Simulation summary

When VCoIrZn in #216 is calculated with r2SCAN, the modulus of rigidity (G) is 81.9 GPa, the modulus of elasticity in tension is 219 GPa, the ν is 0.34, the crystal density is 11.9 g/cm³, the bulk modulus B is 225 GPa and the A_U is 1.6.

We ran r2SCAN on PrRh3B2 in P6/mmm and found that its modulus of rigidity (G) is 88.6 GPa, its modulus of elasticity in tension is 233 GPa, its ν is 0.32, its crystal density is 9.64 g/cm³, its bulk modulus B is 211 GPa and its A_U is 1.7.

When La3Cu2B2N3 in I4/mmm is calculated with r2SCAN, the modulus of rigidity (G) is 68.0 GPa, the modulus of elasticity in tension is 175 GPa, the ν is 0.29, the crystal density is 6.90 g/cm³, the bulk modulus B is 137 GPa and the A_U is 0.52.

We ran r2SCAN+rVV10 on AgSn2Sb3 in #9 and found that its modulus of rigidity (G) is 17.8 GPa, its modulus of elasticity in tension is 47.4 GPa, its ν is 0.33, its crystal density is 5.86 g/cm³, its bulk modulus B is 47.0 GPa and its A_U is 0.63.

We ran r2SCAN on Mg2Co12P7 in #174 and found that its modulus of rigidity (G) is 92.0 GPa, its modulus of elasticity in tension is 240 GPa, its ν is 0.30, its crystal density is 6.85 g/cm³, its bulk modulus B is 202 GPa and its A_U is 0.15.

We ran r2SCAN+U on Mn4OF6 in #137 and found that its modulus of rigidity (G) is 40.4 GPa, its modulus of elasticity in tension is 108 GPa, its ν is 0.34, its crystal density is 4.39 g/cm³, its bulk modulus B is 110 GPa and its A_U is 0.17.

We ran r2SCAN on Tm2O2(CN2) in P-3m1 and found that its modulus of rigidity (G) is 29.7 GPa, its modulus of elasticity in tension is 83.4 GPa, its ν is 0.40, its crystal density is 7.38 g/cm³, its bulk modulus B is 142 GPa and its A_U is 6.0.

We ran r2SCAN on Sr2Pt3GaAl4 in P-4m2 and found that its modulus of rigidity (G) is 26.1 GPa, its modulus of elasticity in tension is 71.8 GPa, its ν is 0.37, its crystal density is 7.80 g/cm³, its bulk modulus B is 94.7 GPa and its A_U is 0.18.

We ran r2SCAN+U on Ba2Ta3WO12 in #166 and found that its modulus of rigidity (G) is 78.3 GPa, its modulus of elasticity in tension is 187 GPa, its ν is 0.19, its crystal density is 7.05 g/cm³, its bulk modulus B is 101 GPa and its A_U is 0.10.

We ran r2SCAN+U on Mg8Mn3O11 in #166 and found that its modulus of rigidity (G) is 110 GPa, its modulus of elasticity in tension is 270 GPa, its ν is 0.23, its crystal density is 4.14 g/cm³, its bulk modulus B is 164 GPa and its A_U is 0.17.

We ran r2SCAN+rVV10 on C2H6MnO6P2 in #2 and found that its modulus of rigidity (G) is 24.7 GPa, its modulus of elasticity in tension is 65.0 GPa, its ν is 0.32, its crystal density is 2.52 g/cm³, its bulk modulus B is 56.1 GPa and its A_U is 1.5.

We ran r2SCAN on Ca2MgRh3As4 in #115 and found that its modulus of rigidity (G) is 26.4 GPa, its modulus of elasticity in tension is 73.0 GPa, its ν is 0.38, its crystal density is 6.31 g/cm³, its bulk modulus B is 103 GPa and its A_U is 0.36.

When ZrTi3N in #221 is calculated with r2SCAN, the modulus of rigidity (G) is 69.3 GPa, the modulus of elasticity in tension is 181 GPa, the ν is 0.30, the crystal density is 5.43 g/cm³, the bulk modulus B is 154 GPa and the A_U is 0.44.

We ran r2SCAN+rVV10 on C6H8N4O2 in P21/c and found that its modulus of rigidity (G) is 18.4 GPa, its modulus of elasticity in tension is 45.7 GPa, its ν is 0.24, its crystal density is 1.81 g/cm³, its bulk modulus B is 24.7 GPa and its A_U is 2.3.

We ran r2SCAN on TiPt in #62 and found that its modulus of rigidity (G) is 60.4 GPa, its modulus of elasticity in tension is 164 GPa, its ν is 0.35, its crystal density is 12.5 g/cm³, its bulk modulus B is 177 GPa and its A_U is 1.1.

We ran r2SCAN on AgZnF6 in #163 and found that its modulus of rigidity (G) is 25.7 GPa, its modulus of elasticity in tension is 64.3 GPa, its ν is 0.25, its crystal density is 4.79 g/cm³, its bulk modulus B is 41.4 GPa and its A_U is 0.90.

We ran r2SCAN+rVV10 on Ge3SeS2 in #11 and found that its modulus of rigidity (G) is 20.8 GPa, its modulus of elasticity in tension is 50.8 GPa, its ν is 0.22, its crystal density is 4.60 g/cm³, its bulk modulus B is 27.2 GPa and its A_U is 1.2.

We ran r2SCAN on ZnInCrSe4 in #74 and found that its modulus of rigidity (G) is 31.8 GPa, its modulus of elasticity in tension is 82.7 GPa, its ν is 0.30, its crystal density is 5.68 g/cm³, its bulk modulus B is 69.5 GPa and its A_U is 0.50.

We ran r2SCAN on V3SnC in #63 and found that its modulus of rigidity (G) is 84.9 GPa, its modulus of elasticity in tension is 211 GPa, its ν is 0.24, its crystal density is 6.86 g/cm³, its bulk modulus B is 134 GPa and its A_U is 0.30.

We ran r2SCAN on Nb2W2Mo3 in #12 and found that its modulus of rigidity (G) is 112 GPa, its modulus of elasticity in tension is 293 GPa, its ν is 0.31, its crystal density is 12.3 g/cm³, its bulk modulus B is 256 GPa and its A_U is 0.25.

We ran r2SCAN+rVV10 on MgCd2Se2S in #36 and found that its modulus of rigidity (G) is 15.7 GPa, its modulus of elasticity in tension is 43.0 GPa, its ν is 0.37, its crystal density is 4.61 g/cm³, its bulk modulus B is 55.7 GPa and its A_U is 0.17.

When LiTlCrO4 in #173 is calculated with r2SCAN, the modulus of rigidity (G) is 12.8 GPa, the modulus of elasticity in tension is 34.0 GPa, the ν is 0.32, the crystal density is 4.85 g/cm³, the bulk modulus B is 31.4 GPa and the A_U is 0.21.

We ran r2SCAN on BaSr2Ge3O9 in #2 and found that its modulus of rigidity (G) is 35.0 GPa, its modulus of elasticity in tension is 89.7 GPa, its ν is 0.28, its crystal density is 4.82 g/cm³, its bulk modulus B is 68.3 GPa and its A_U is 0.50.

When Sc8IrIn2 in #71 is calculated with r2SCAN, the modulus of rigidity (G) is 40.3 GPa, the modulus of elasticity in tension is 102 GPa, the ν is 0.27, the crystal density is 5.24 g/cm³, the bulk modulus B is 72.5 GPa and the A_U is 0.24.